{"formula": "Sb substituting for Si at the (211) twin boundary in C11b MoSi2", "case": "0.85 nm² per solute atom", "xc": "RPBE", "remark": "not checked against measurements", "segregation energy at the most stable site, relative to a substitutional site in bulk MoSi2 (negative = favorable segregation) [eV]": -1.09}